When a Zn atom (bonded to 4 O at 1.92 to 2.10 Å) in amorphous InGaZnO_x (In/Ga/Zn molar ratio 1/1/4) (sample 5, generated by quenching, no defect introduced) is calculated with r²SCAN with semicore states (remark: such values missed their lab check; a learned potential made the glass), the ⁶⁷Zn C_Q is 24.6 MHz.
We ran r²SCAN with semicore states on a Zn atom (bonded to 4 O at 1.88 to 2.09 Å) in amorphous In-Ga-Zn oxide (In:Ga:Zn = 2:1:3) (defect-free, quenched sample 4) (remark: such values missed their lab check; a learned potential made the glass) and found that its ⁶⁷Zn C_Q is -23.9 MHz.
When a Zn atom (with a share of the trapped electrons; neighbours O at 1.94, 1.94 and 2.03 Å; nearest metal Ga at 2.36 Å; 5.75 Å from the defect) at interstitial H (charge -1; as a hydroxyl; nearest metals Ga at 2.4 Å, Zn at 2.5 Å, Zn at 2.5 Å, Ga at 2.8 Å and Ga at 3.0 Å) in amorphous oxide of Ga and Zn in the atomic ratio 1:1 is calculated with LAK on r²SCAN geometries (remark: such values missed their lab check; a learned potential made the glass; metals trap two of the electrons), the ⁶⁷Zn C_Q is 16.0 MHz and the EFG asymmetry parameter η is 0.56.
When a Zn atom (bonded to 5 O; to 4 O without the defect; 3.14 Å from the defect) at an O vacancy (charge +2; the missing O was bonded to 1 In and 2 Zn; nearest metals In at 2.1 Å, Zn at 2.3 Å, Zn at 2.4 Å, Zn at 3.1 Å and Zn at 3.1 Å) in amorphous In-Zn oxide (In:Zn = 1:5) is calculated with r2SCAN meta-GGA (remark: such values missed their lab check; a learned potential made the glass), the ⁶⁷Zn C_Q is 19.4 MHz and the EFG asymmetry parameter η is 0.67.
We ran HSE06 on r²SCAN geometries on a Zn atom (with a share of the trapped electrons; neighbours O at 1.90, 2.07 and 2.13 Å; nearest metal In at 2.56 Å; 3.78 Å from the defect) at interstitial H (charge -1; as a hydroxyl; nearest metals Zn at 2.5 Å, Zn at 2.7 Å, In at 2.7 Å, In at 3.0 Å and In at 3.0 Å) in amorphous oxide of In and Zn in the atomic ratio 2:1 (remark: such values missed their lab check; a learned potential made the glass; the structure isn't a minimum in HSE06; it may ionize in a larger cell; metals trap two of the electrons, and in HSE06 such forms are almost never as stable as charge +1; includes a lasting rearrangement of the glass; the sign means little, as η is near 1) and found that its ⁶⁷Zn C_Q is -21.0 MHz and its EFG asymmetry parameter η is 0.96.
When a Zn atom (bonded to 4 O; 1.98 Å from the defect) at an O vacancy (charge +2; the missing O was bonded to 1 In and 3 Zn; nearest metals Zn at 2.0 Å, Zn at 2.5 Å, In at 2.5 Å, Zn at 2.9 Å and Zn at 3.2 Å) in InGaZnO₄ in a low-density amorphous state at 4.75 g/cm³ is calculated with HSE06 on r²SCAN geometries (remark: such values missed their lab check; a learned potential made the glass; the sign means little, as η is near 1), the ⁶⁷Zn C_Q is -11.9 MHz.
When a Zn atom (bonded to 4 O at 1.96 to 2.05 Å) in amorphous oxide of In and Zn in the atomic ratio 1:2 (sample 3, generated by quenching, no defect introduced) is calculated with r²SCAN with semicore states (remark: such values missed their lab check; a learned potential made the glass), the ⁶⁷Zn C_Q is 12.3 MHz.
We ran r2SCAN meta-GGA on a Zn atom (bonded to 4 O; 2.95 Å from the defect) at interstitial H (charge -1; as a hydroxyl; nearest metals Ga at 2.3 Å, Ga at 2.3 Å, Zn at 3.0 Å, Ga at 3.0 Å and Ga at 3.1 Å) in amorphous oxide of Ga and Zn in the atomic ratio 5:1 (remark: such values missed their lab check; a learned potential made the glass; the structure isn't a minimum in HSE06; metals trap two of the electrons) and found that its ⁶⁷Zn C_Q is 23.5 MHz and its EFG asymmetry parameter η is 0.15.
When a Zn atom (bonded to 4 O; 3.43 Å from the defect) at interstitial H (charge -1; as H on metal; nearest metals Zn at 1.7 Å, In at 1.9 Å, Zn at 2.9 Å, Zn at 3.3 Å and Zn at 3.4 Å) in amorphous oxide of In and Zn in the atomic ratio 1:1 is calculated with r2SCAN meta-GGA (remark: such values missed their lab check; a learned potential made the glass; usually not the lowest form at this charge; includes a lasting rearrangement of the glass), the ⁶⁷Zn C_Q is -26.8 MHz and the EFG asymmetry parameter η is 0.47.
We ran r2SCAN meta-GGA on a Zn atom (bonded to 4 O; 2.71 Å from the defect) at interstitial H (charge -1; as a hydroxyl; nearest metals Zn at 2.4 Å, Zn at 2.4 Å, Zn at 2.7 Å, Zn at 2.9 Å and Ga at 3.3 Å) in amorphous oxide of Ga and Zn in the atomic ratio 1:2 (remark: such values missed their lab check; a learned potential made the glass; metals trap two of the electrons, and in HSE06 such forms are almost never as stable as charge +1; includes a lasting rearrangement of the glass) and found that its ⁶⁷Zn C_Q is 27.5 MHz and its EFG asymmetry parameter η is 0.70.
We ran LAK on r²SCAN geometries on a Zn atom (bonded to 4 O; 3.22 Å from the defect) at an O vacancy holding one H (charge -1; as H on metal; the missing O was bonded to 3 Ga; nearest metals Ga at 1.6 Å, Ga at 1.7 Å, Ga at 2.2 Å, Zn at 3.3 Å and Ga at 3.5 Å) in amorphous oxide of Ga and Zn in the atomic ratio 2:1 (remark: such values missed their lab check; a learned potential made the glass; metals trap two of the electrons) and found that its ⁶⁷Zn C_Q is 11.6 MHz.
When a Zn atom (bonded to 5 O at 1.99 to 2.12 Å) in amorphous InGaZnO_x (In/Ga/Zn molar ratio 2/3/1) (sample 3, generated by quenching, no defect introduced) is calculated with r²SCAN with semicore states (remark: such values missed their lab check; a learned potential made the glass), the ⁶⁷Zn C_Q is 21.4 MHz.